Simulation summary

- Sc4Ti4V3Ir5 [P-43m, cubic]: PBE max. atomic moment 1.98 μB, magnetization 0.00 T, spin polarization ratio at the Fermi energy (absolute value) 0.0 %, E(lowest non-FM order) − E(FM) -32 meV per magnetic atom
- Mn2FeSi [P4/nmm, tetragonal]: r2SCAN max. atomic moment 3.17 μB, magnetization 0.34 T, spin polarization ratio at the Fermi energy (absolute value) 34 %
- Mn2(CN2)S [P-6m2, hexagonal]: r2SCAN max. atomic moment 4.13 μB, magnetization 0.00 T, E(lowest non-FM order) − E(FM) -165 meV per magnetic atom
- Rb2VO3 [Cmcm]: r²SCAN+U (remark: the magnetic order is undecided) max. atomic moment 0.75 μB, magnetization 0.11 T, E(lowest non-FM order) − E(FM) 0.0 meV per magnetic atom
- NaIr3O4 [Pm-3n, cubic]: PBE max. atomic moment 0.23 μB, magnetization 0.16 T, spin polarization ratio at the Fermi energy (absolute value) 38 %, E(lowest non-FM order) − E(FM) 3.2 meV per magnetic atom
- BaCu2PdO4 [P4/mmm, tetragonal]: r2SCAN max. atomic moment 0.48 μB, magnetization 0.00 T, spin polarization ratio at the Fermi energy (absolute value) 0.0 %, E(lowest non-FM order) − E(FM) -59.3 meV per magnetic atom
- NiFeF6 [P2_1/c, monoclinic]: r²SCAN+U max. atomic moment 4.06 μB, magnetization 0.00 T
- LaMn2Pt3 [P6/mmm, hexagonal]: r2SCAN max. atomic moment 3.91 μB, magnetization 0.88 T, spin polarization ratio at the Fermi energy (absolute value) 20 %, E(lowest non-FM order) − E(FM) 4 meV per magnetic atom
- Sr3CoO5 [P6_3, hexagonal]: r2SCAN (remark: the magnetic order is undecided) max. atomic moment 2.93 μB, magnetization 0.00 T, E(lowest non-FM order) − E(FM) -1 meV per magnetic atom
- rock-salt chromium(II) sulfide: r2SCAN max. atomic moment 3.46 μB, magnetization 0.00 T, spin polarization ratio at the Fermi energy (absolute value) 0.0 %, E(lowest non-FM order) − E(FM) -71.3 meV per magnetic atom; vs measured: CrS (C2/c): ordered moment 3.4 μB (for Cr, 77 K)
- Rb2MnCl4F2 [I4/mmm, tetragonal]: r²SCAN+rVV10 max. atomic moment 2.52 μB, magnetization 0.00 T, E(lowest non-FM order) − E(FM) -3 meV per magnetic atom
- VO(SO4) (vanadyl sulfate) [P4/n, tetragonal]: PBE max. atomic moment 0.65 μB, magnetization 0.12 T, E(lowest non-FM order) − E(FM) 0.0 meV per magnetic atom